Calculated properties

Ta3Se5S, sheet by MACE-MPA-0 (machine-learned potential) (remark: doubtful: the cell and its end members may not have kept one structure) → energy of mixing from TaS2 and TaSe2 as such sheets -1.834 meV/atom
willemite-II silicon nitride [I-43d, #220], point defect C(N), 1 in every 16 substituted by r2SCAN → net spin moment of the cell 1 μB, largest spin moment on one atom 0.245 μB
(110) zinc-blende gallium phosphide surface [F-43m, #216], 15.4 Å thick film by HSE06@PBE → electron affinity 4.0 eV; vs expt.: electron affinity = 3.45 eV (single crystal, (110) face, cleaved surface, approximate preliminary value, photoemission)
rhombohedral WSSe [R3m, #160], 2D sheet, 3-layer slab by r2SCAN (remark: doubtful) → electron affinity 5.2 eV
hexagonal Ta2CSe [P-6m2, #187] by PBE → elastic Debye temperature 445.1 K
(100) monoclinic Fe2GeSi surface [P21, #4], 4.6 Å thick film by LDA → density of states within about 0.2 eV of the Fermi level 0.709 states/eV per atom, spin polarisation near the Fermi level -32.18 %, largest spin moment on one atom 2.224 μB
rhombohedral Hf2Zr3Al [R32, #155], point defect Nb(Hf), 1 in every 8 substituted by PBEsol → lattice constant a 5.412 Å, lattice constant c 14.80 Å, mean distance from the doped site to its 12 nearest neighbours 3.084 Å, change in volume per atom -0.909 %
(100) orthorhombic Zn2CdS3 surface [Cmc21, #36], 11.9 Å thick film by PBEsol → ionization energy 6.3 eV
rhombohedral ZnSnAsSb [R3m, #160] by PBEsol → energy of formation -0.1 eV/atom
(11-20) anti-CdI2-type dititanium oxide surface, 7.4 Å thick film by SevenNet-l3i5 (machine-learned potential) → surface energy 1.4 J/m2
tetragonal TlInTe5 [I-4, #82] by MACE-MPA-0 (machine-learned potential) → shear modulus (Hill average) 7.67 GPa, Young's modulus (Hill average) 19.39 GPa, highest zone-centre vibration of the computed cell 160.7 cm⁻¹, energy of mixing from In2Te5 and Tl2Te5 in the I4/m structure 3.859 meV/atom, Poisson's ratio (Hill average) 0.263, longitudinal speed of sound in a polycrystal 1.949 km/s
orthorhombic BaSrHf2O6 [Cmmm, #65], point defect Fe(Hf), 12.5% Fe substitution by r2SCAN (remark: doubtful) → computed widest gap near the Fermi level 0.967 eV, computed gap between filled and empty levels 0.450 eV
(010) orthorhombic Nb2AsP surface [Imm2, #44], 6.8 Å thick film by LDA (remark: doubtful: it includes the strain energy of another functional's geometry) → surface energy 2.8 J/m2
Cs2HF [R-3m], (11-20) surface, 4.3 Å film by SevenNet-0+D3(BJ) (machine-learned potential) → surface energy 0.2 J/m2
trigonal SnSi3Ge4 [P3m1, #156], point defect Al(Sn), 1 in every 4 substituted by PBEsol → substitution energy -0.2 eV
tetragonal YSc2N3 [P4/mmm, #123], point defect V(N)^{0} (next to 4 Sc and 2 Y), pure-element reservoirs, 48-atom supercell by SevenNet-l3i5 (machine-learned potential) → defect formation energy 3.0 eV
monoclinic WMo2S6 [Cm, #8] by optB86b-vdW → computed band gap 0.8 eV
rhombohedral In2SeS [R3m, #160], point defect I(Se), 1 in every 7 substituted by PBEsol+D3 (remark: doubtful) → net spin moment of the cell 0.006 μB, largest spin moment on one atom 0.001 μB
rhombohedral B2NP [R3m, #160], point defect B(P)^{0}, pure-element reservoirs, 52-atom supercell by r2SCAN → defect formation energy 0.8 eV
rhombohedral Zr4MoC5 [R-3m, #166], point defect V(Zr)^{0} (site 1 of 2), 30 atoms per supercell by PBE → mean outward shift of the defect site's first shell of neighbours 0.084 Å, largest shift of a host atom 0.274 Å
(110) tetragonal Hf2PtCu surface [P4/mmm, #123], 7.0 Å thick film by RPBE → work function 3.9 eV
rhombohedral Ru4Co3 [R-3m, #166] by SevenNet-l3i5 (machine-learned potential) → shear modulus (Hill average) 92.04 GPa, Young's modulus (Hill average) 246.8 GPa, elastic constant C11 449.9 GPa, elastic constant C12 254.4 GPa, elastic constant C13 117.7 GPa, elastic constant C33 460.1 GPa
orthorhombic dicobalt silicide [Pnma, #62] by PBEsol → energy of formation -0.5 eV/atom; vs expt.: formation enthalpy = -27.6 kcal/mol, or -0.399 eV/atom (Co2Si type, orthorhombic)
Li2PdIn [F-43m] by PW91 → density of states within about 0.2 eV of the Fermi level 0.368 states/eV per atom, mean Fermi velocity 8.884 10⁵ m/s